DFT results

compound, system, functional, "d_min(Sn–Zn), q = +2 [Å]", "off-center distance of the Sn dopant, charge state +2 [Å]", "d_min(Sn–Zn), q = +1 [Å]", "off-center distance of the Sn dopant, charge state +1 [Å]", "d_min(Sn–Zn), q = 0 [Å]", "off-center distance of the Sn dopant, charge state 0 [Å]"
zinc-blende ZnTe, tin incorporated on the tellurium sublattice, DD-RSH-CAM, 2.63, 0.57, 2.60, 0.38, 2.58, 0.07